DFT results

With rev-vdW-DF2, we obtain for the reaction SiClI2* → SiI2* + Cl* on Si-terminated NiSi2(111) (remark: this method missed its lab check; a reactant or product has no intact minimum) an activation barrier relative to the adsorbed reactant of 0.72 eV. Calculations on the etch step HCl(g) → Cl (on 2 Zn) + H (on 1 O) (HCl splitting its H-Cl bond, starting over Ga and O) on pristine amorphous InGaZnO$_{4}$ surface (1.16 nm² slab cell) with HSE06-D3(BJ)//r2SCAN+rVV10 (remark: not checked against measurements; one patch of a glass that a learned potential made) yield an adsorption energy of the reactant in the initial state, negative when bound of -0.51 eV and a reaction energy from the separated reactants to the product of -2.63 eV. Calculations on the reaction Ru(C6H6)* + O* → Ru(cyclo[CCHCHCHCHCH])* + OH* on Ru(10-15) with harmonic transition-state theory on RPBE//rev-vdW-DF2 yield a common logarithm of the rate constant of the forward reaction in s⁻¹ per site, at 200 °C and unit coverages of -5.3, a common logarithm of the rate constant of the forward reaction in s⁻¹ per site, at 300 °C and unit coverages of -2.1, a common logarithm of the rate constant of the forward reaction in s⁻¹ per site, at 400 °C and unit coverages of 0.1 and a 300 °C reverse rate constant per site at unit coverages, log10(k/s⁻¹) of 2.5. Calculations on the aqueous cleavage of the Ge-Si bond of Ge(SiH3)3-SiH3 (a cluster model of SiGe) by F⁻ (3 further explicit waters, etchant at 1 mol/L, direct path with no adduct) with ωB97M-V/SMD//B3LYP-D4 (remark: this method missed its lab check) yield a Gibbs free energy of the reactant complex relative to the separated reactants at 25 °C of 35.1 kJ/mol, a relative Gibbs free energy of TS1 (Ge-F bond making, Ge-Si bond breaking, 25 °C, separated reactants = 0) of 175.0 kJ/mol, a ΔG of the intermediate vs. separated reactants (bond broken, new group bound to the center, 25 °C) of 173.6 kJ/mol, a ΔG$_{TS2}$ (Ge-O bond forming + H transfer, T = 25 °C, relative to the free reactants) of 182.5 kJ/mol and a Gibbs free energy of the product complex relative to the separated reactants at 25 °C of 64.2 kJ/mol. With rev-vdW-DF2 with HSE06 band edges, we obtain for arsenic-site antimony (SbAs) in CuAu-ordered Ga$_{0.5}$Al$_{0.5}$As (P-4m2) (ordered alloy, elemental reference states for all atomic chemical potentials) (remark: not checked against measurements) an energy of defect formation with the Fermi level at the gap centre of 0.89 eV and a lowest-formation-energy charge state at midgap of 0.00 e. Calculations on Nb on Si's site in Si2ON2 (Cmc21) with DD-RSH-CAM yield a shortest Nb–O separation, defect charge +1 of 1.82 angstrom, a Δr(Nb) from the lattice site, q = +1 of 0.11 angstrom, a shortest Nb–O separation, defect charge 0 of 1.86 angstrom, a Δr(Nb) from the lattice site, q = 0 of 0.20 angstrom, a shortest Nb–O separation, defect charge -1 of 1.91 angstrom and a Δr(Nb) from the lattice site, q = -1 of 0.30 angstrom. With RPBE on r2SCAN geometries, we obtain for dissolved Cu in tetragonal IrO$_{2}$ (iridium oxide) (P4$_{2}$/mnm) (chemical-potential range limited by precipitation of the pure elements or by vacancies forming spontaneously, without other compounds as competing phases) (remark: the same calculation in r2SCAN missed its lab check; a structure wasn't relaxed in its final electronic state; this route is in doubt) a Q (V_Ir mechanism, equilibrium, Ir-rich, from the most stable site) of 6.16 eV and an O-rich equilibrium activation enthalpy of diffusion via V_Ir, with its most stable site as the zero of energy of 4.34 eV. Calculations on H_i in a-In-Ga-Zn-O (In:Ga:Zn = 4:2:3) (number of atoms: 168, sample index: 2) with DD-PBE0 (remark: a learned potential made the glass; not checked against measurements) yield an E$_{CBM}$ − ε(+1/-1) for the lowest-energy site at each q (hydride only at q = -1) of -0.58 eV and an E$_{c}$ − E(+1/-1), lowest-energy site for each charge state of -0.49 eV. Calculations on the gas-phase dissociative electron attachment e⁻ + SiMe3Et → SiMe2Et⁻ + CH3 with CCSD(T)//ωB97X-D3(BJ) (remark: not checked against measurements) yield a reaction threshold energy from thermochemistry at 0 K of 2.96 eV. Calculations on titanium-site iron (FeTi) in anatase (O$_{2}$Ti) (charge +2, spin 2, about Cs symmetry, nucleus: O with 1 Fe at 1.83 Å and 2 Ti at 2.04 to 2.06 Å, 1.83 Å from the atom with the most spin, mean of 2 alike) with HSE06 (remark: a lower, rearranged state exists) yield a l = 1 component of the spin population in the atom's PAW sphere of 0.109 electrons. With r2SCAN ΔSCF, we obtain for a Zn atom (neighbours O at 1.89, 1.98, 2.00 and 2.03 Å; nearest metal Zn at 2.61 Å) in amorphous indium zinc oxide with an atomic In:Zn ratio of 1:3 (defect-free quenched configuration #2) (remark: not checked against measurements; a learned potential made the glass) a core-electron binding energy shift ΔCEBE of Zn 2p from the Zn mean in the defect-free film of 0.05 eV. Calculations on the oxygen–phosphorus complex (ON–PSi) in β-N$_{4}$Si$_{3}$ (+1 charge state, spin-1/2, at the N site with 3 Si neighbors at an average distance of 1.73 Å, near-Cs symmetry) with DD-PBE0 on HSE06 geometries (remark: this charge is never the stable one) yield a total spin population on the N atoms of 0.44 electrons, a total spin population on the O atoms of 0.00 electrons, a total spin population on the P atoms of 0.53 electrons and a total spin population on the Si atoms of 0.03 electrons. With transition-state theory on ωB97M-V//r2SCAN+rVV10, we obtain for the reaction O-H* + Ru(C6H6)(chd) → O-Ru(C6H6)(chd·H)* (Ru(C6H6)(chd) = (benzene)(1,3-cyclohexadiene)ruthenium) on amorphous HfO$_{2}$ with 6.7×10¹⁴ OH/cm² (1.19 nm² supercell, gas pressure 10 Pa) (remark: r2SCAN+rVV10 missed its lab check on sticking probabilities; a lower path may exist; one patch of a glass that a learned potential made) an Arrhenius activation energy E$_{a}$ with the adsorbed state as initial state, T = 250 °C of 1.23 eV, a log10 k$_{fwd}$ (k$_{fwd}$ in s⁻¹, adsorbed reactant) at 250 °C of -0.3, a log10 of the reverse rate constant in s⁻¹ at 250 °C of 7.4 and a log10 of the forward turnover frequency in s⁻¹ at 250 °C, neglecting the reverse reaction of -1.6. Calculations on an O atom (bonded to 2 Ga and 1 Zn; 3.80 Å from the defect) at an O vacancy (charge +2; the missing O was bonded to 1 Ga and 2 Zn; nearest metals Zn at 2.4 Å, Zn at 2.6 Å, Ga at 2.8 Å, Ga at 3.4 Å and Ga at 3.4 Å) in amorphous InGaZnO_x (In/Ga/Zn molar ratio 1/3/2) with r2SCAN (remark: such values missed their lab check; a learned potential made the glass) yield a ¹⁷O quadrupolar coupling constant C_Q of 3.87 MHz and an EFG asymmetry parameter η of 0.22. With PBE0-D3(BJ)//ωB97X-D3(BJ), we obtain for gaseous EtNH2 (name: ethylamine) a vertical ionisation energy (VIE) of 9.32 eV and an adiabatic ionisation energy of 8.58 eV. Calculations on the initial uptake of PH3 with no inhibitor on adsorbate-free Si(100) with dimers buckled in a p(2×2) pattern relative to a-HfO$_{2}$ (OH coverage 6.7 nm⁻²) (partial pressure of the precursor: 10 Pa) with transition-state theory on optB88-vdW//r2SCAN+rVV10 (no better than guessing on published processes) (remark: r2SCAN+rVV10 missed its lab check on sticking probabilities; first steps on ideal surfaces, not a film's selectivity; one patch of a glass that a learned potential made; the limits are for a further step that takes 1 s or no time; this approach missed its lab check on selectivity; uptake on HfO2 may be too low; uptake on bare Si may be too low) yield a lower-bound log10 uptake selectivity (rate on bare Si over rate on HfO$_{2}$) at 400 °C of 4.4, a lower-bound log10 uptake selectivity (rate on bare Si over rate on HfO$_{2}$) at 500 °C of 2.2, a lower-bound log10 uptake selectivity (rate on bare Si over rate on HfO$_{2}$) at 600 °C of 0.5, an upper bound on log₁₀[r$_{uptake}$(bare Si)/r$_{uptake}$(HfO$_{2}$)] at T = 400 °C of 17.7, an upper bound on log₁₀[r$_{uptake}$(bare Si)/r$_{uptake}$(HfO$_{2}$)] at T = 500 °C of 15.7 and an upper bound on log₁₀[r$_{uptake}$(bare Si)/r$_{uptake}$(HfO$_{2}$)] at T = 600 °C of 14.2. With ωB97M(2) with measured sublimation enthalpies and rev-vdW-DF2's formation energy of the solid, we obtain for the reaction TiCl4(g) + 4 SiH3N(CH3)2(g) → TiSi2(s) + 4 CH3NCH2(g) + 2 SiCl2(g) + 8 H2(g) (remark: the same calculation in ωB97M-V missed its lab check) an enthalpy of reaction at 298 K of 7.64 eV. Calculations on the elementary step Ti(CH$_{3}$)Cl$_{3}$* + AlI$_{2}$* → Ti(CH$_{3}$)Cl$_{2}$* + AlClI$_{2}$* on the Al-terminated (110) surface of γ-TiAl with RPBE//rev-vdW-DF2 (remark: this method puts whole depositions too far uphill; may include the slab's own magnetism) yield a reaction energy with each species adsorbed separately of 0.30 eV. With PBEsol, we obtain for O in bcc Mo at the Σ = 3 symmetric tilt boundary, GB plane (112), rotation axis [1-10] (1 solute atom per 0.73 nm²) (remark: only its sign in r2SCAN was checked against measurements) a ΔW$_{sep}$ per solute atom (Rice-Wang), solute at the most stable site of either fracture surface, negative for embrittlement of -2.49 eV. With PBE0-D3(BJ)/SMD//B3LYP-D4 with no outer waters, we obtain for the aqueous equilibrium [ReO3(OH)(H2O)] + H2O2 ⇌ [ReO2(O2)(OH)(H2O)] + H2O (ligand, in any protonation state: peroxide) (remark: not checked against measurements, and ωB97M-V/SMD's mean absolute error on binding constants is 8.1 log units) a decimal logarithm of the equilibrium constant K at 25 °C of -4.0. With HSE06 (partly with r2SCAN force constants) + T-matrix and Boltzmann transport, we obtain for tin-site vanadium in tetragonal rutile O$_{2}$Sn (charge state +1, free-carrier scattering neglected, defect concentration 1 × 10²⁰ cm⁻³) (remark: the same calculation in r2SCAN missed its lab check on dopants that give free carriers; the defect's scattering is probably a little low; the change in the bonds probably reaches beyond the atoms calculated; rough, as an atom is too loosely held to be harmonic) a ⟨τ$_{ph}$-def⁻¹⟩ at 1.5 THz of 1.6 ns⁻¹, a ⟨τ$_{ph}$-def⁻¹⟩ at 2 THz of 4.7 ns⁻¹, a ⟨τ$_{ph}$-def⁻¹⟩ at 3 THz of 42 ns⁻¹, a ⟨τ$_{ph}$-def⁻¹⟩ at 4 THz of 67 ns⁻¹, a ⟨τ$_{ph}$-def⁻¹⟩ at 6 THz of 56 ns⁻¹ and a ⟨τ$_{ph}$-def⁻¹⟩ at 8 THz of 110 ns⁻¹. Calculations on an adlayer of NH$_{3}$ on the Si-terminated (10-12) surface of TaSi$_{2}$ (slab cell with a surface area of 1.53 nm²) with RPBE//rev-vdW-DF2 (remark: not checked against measurements) yield an average adsorption energy per adsorbate at a coverage of 0.7 nm⁻² (negative if bound) of -0.45 eV, an average adsorption energy per adsorbate at a coverage of 2.6 nm⁻² (negative if bound) of -0.25 eV, an average adsorption energy per adsorbate at a coverage of 3.9 nm⁻² (negative if bound) of -0.10 eV, an average adsorption energy per adsorbate at a coverage of 4.6 nm⁻² (negative if bound) of -0.04 eV and an average adsorption energy per adsorbate at a coverage of 5.2 nm⁻² (negative if bound) of 0.03 eV. With RPBE, we obtain for Al on Si's site in WSi2 (I4/mmm) (remark: not checked against measurements) an E$_{f}$ − E$_{f}$,min for Al sites, W-rich limit bounded by zero native defect formation energy of 0.00 eV, an E$_{f}$ − E$_{f}$,min for Al sites, Si-rich limit bounded by zero native defect formation energy of 0.61 eV and a formation energy above that of the most favorable Al site, for chemical potentials at the middle of their allowed range of 0.00 eV. With DD-PBE0 on HSE06 geometries, we obtain for the oxygen self-interstitial (O$_{\mathrm{i}}$) in β-Ga$_{2}$O$_{3}$ (C2/m) (charge +1, spin 1/2, about C1 symmetry, nucleus: Ga with 6 O at 1.90 to 2.03 Å, 2.0 Å from the atom with the most spin) (remark: the isotropic part lacks core polarization) an isotropic hyperfine parameter a(⁶⁹Ga) of -19.9 MHz and an anisotropic part (A∥ − a$_{iso}$)/2 of the ⁶⁹Ga hyperfine interaction of 2.27 MHz. With PBE0-D3(BJ)/SMD//B3LYP-D4 with 12 explicit outer waters, we obtain for the aqueous equilibrium [VF6]⁻ + F⁻ ⇌ [VF7]²⁻ (remark: the same calculation in ωB97M-V/SMD missed its lab check; the method's mean absolute error on like measurements is 2.2 log units) a log₁₀ K$_{bind}$ (25 °C) of -16.3. With PBEsol at r2SCAN's lattice, we obtain for the fluorine–hydrogen complex (F$_{\mathrm{i}}$–H$_{\mathrm{i}}$) in α-GaN (charge 0, Cs symmetry, local vibrational mode: the 3rd highest of 8, a bend or wag of H across its bond to N) (remark: may lie within the host's longitudinal optical band) a mode frequency (harmonic) of 754 cm^-1. Calculations on aqueous [Ga(C3H4N2)(H2O)5]³⁺ (octahedral, singlet, ligand bound by 1 ring N, protonated at ring N; ligand, in any protonation state: imidazole) with ωB97M-V/SMD//B3LYP-D4 with no outer waters yield a Ga partial atomic charge (IAO) of 1.38 e, an intrinsic atomic orbital charge on the imidazole ligand of 0.37 e, an average IAO charge per water ligand of 0.25 e and a highest IAO charge on any H atom of 0.456 e. Calculations on the aqueous oxidation of the Si-H bond of Si(OH)F2-H by HO2⁻ (3 further explicit waters, etchant at 1 mol/L, multistep oxidation) with LC-ωPBE-D3(BJ)/SMD//B3LYP-D4 (remark: this method missed its lab check; the vibrations don't confirm a saddle) yield a relative Gibbs energy of TS1 (Si-O formation, 25 °C, separated reactants taken as zero) of 26.8 kJ/mol. With ωB97M-V//ωB97X-D3(BJ), we obtain for the abstraction reaction WBr₅ + SiH₃ → WBr₄ + SiH₃Br in the gas phase (remark: this method missed its lab check on transition metals' reaction enthalpies; strong spin-orbit coupling is left out) a ΔH$_{r}$(T = 298 K) of -225.2 kJ/mol, a ΔG$_{r}$ at 1 bar and 100 °C of -223.7 kJ/mol, a ΔG$_{r}$ at 1 bar and 200 °C of -222.8 kJ/mol, a ΔG$_{r}$ at 1 bar and 300 °C of -221.7 kJ/mol and a ΔG$_{r}$ at 1 bar and 400 °C of -220.4 kJ/mol. With r2SCAN, we obtain for As migration by the vacancy mechanism in wurtzite AlN (P63mc) (path: the lowest for long-range travel within one plane, on N's site, paired with a vacancy of N, charge +1) (remark: not checked against measurements) a diffusion energy barrier of 4.94 eV. With CCSD(T)//ωB97X-D3(BJ), we obtain for TiF$_{2}$⁻ formation by electron attachment to gas-phase TiHF$_{2}$ with loss of a neutral hydrogen atom (remark: not checked against measurements) a reaction threshold energy from thermochemistry at 0 K of 1.76 eV. With LAK on r2SCAN geometries, we obtain for a Zn atom (bonded to 4 O; to 5 O without the defect; 1.99 Å from the defect) at an O vacancy holding two H (charge +2; as one H on metal and a hydroxyl; the missing O was bonded to 2 In, 1 Ga and 1 Zn; nearest metals Zn at 2.0 Å, Ga at 2.1 Å, In at 2.5 Å, In at 2.9 Å and Ga at 3.2 Å) in amorphous InGaZnO_x (In/Ga/Zn molar ratio 1/2/1) (remark: such values missed their lab check; a learned potential made the glass) a ⁶⁷Zn NQCC (C_Q) of -14.6 MHz.